Crystal, Symmetry, Case, Method, Remark, Result
surface vacancy on fcc Al(210), -, surface reconstruction not considered, DFT-r2SCAN, not checked against measurements; this ideal face wouldn't be stable in equilibrium, "formation energy E_f, bulk reference 0.02 eV"
N_O defect in a-In-Zn-O (In/Zn = 2/1), -, "at an O site with original In–O bond lengths of 2.05, 2.11 and 2.13 Å, EF at the CBM, referenced to ½N2 and ½O2", HSE06 (relaxed in HSE06), "a learned potential made the glass; not checked against measurements, and a related check on crystals missed; one site in one model", energy of formation for charge state +1 5.18 eV; energy of formation for charge state 0 4.47 eV; energy of formation for charge state -1 4.08 eV
Ru(0001) with adsorbed CH3CHNHCH3, -, -, optB88-vdW//rev-vdW-DF2, the same calculation in rev-vdW-DF2 missed its lab check, "formation energy relative to CH4(g), NH3(g) and H2(g) 1.32 eV"
Mo(HI)(NH)I2/β-Mo2N(001) (mixed Mo/N termination), -, -, optB88-vdW//rev-vdW-DF2, "the same calculation in rev-vdW-DF2 missed its lab check; a bond is so stretched that an adsorbate may be little more than its pieces; the program warned about an electronic state; some starts fell apart, so it may be short-lived", "reaction energy to form it from solid molybdenum and gaseous HI, NH3 and H2 -4.87 eV"
TaC, #225, neutral Vac_{Ta} defect, PBEsol on r2SCAN geometries, not checked against measurements, formation energy relative to bulk Ta 4.17 eV
an interstitial O2 molecule in amorphous Ga-Zn oxide (Ga:Zn = 1:2), -, "at a site beside a void where it rests at charge 0 as a triplet O2 molecule, with O bonded to no metal, and O bonded to Zn at 2.48 Å, Fermi level at the conduction band minimum, against O2 gas", DFT-HSE06, "a learned potential made the glass; not checked against measurements, and a related check on crystals missed; without dispersion; one site in one model; includes a lasting rearrangement of the glass", energy of formation for charge state 0 0.33 eV; energy of formation for charge state -2 -1.08 eV
interstitial N2 molecule in amorphous In-Ga-Zn oxide (In:Ga:Zn = 2:1:1), -, "site: beside a void, form at q = 0: N2 molecule, metal bonds: Zn at 2.40 Å on the first N, none on the second N, EC − EF = 0 eV, reference: N2(g)", HISS, a learned potential made the glass; not checked against measurements; without dispersion; one site in one model, energy of formation for charge state 0 1.57 eV
Cl_O in a-In2O3, -, "site: O, original bonds: In 2.09/2.14/2.21/2.27 Å, Fermi level: CBM, reference states: ½Cl2 and ½O2", DFT-r2SCAN, a learned potential made the glass; not checked against measurements; one site in one model; a lower form of another sort isn't counted, energy of formation for charge state +1 1.58 eV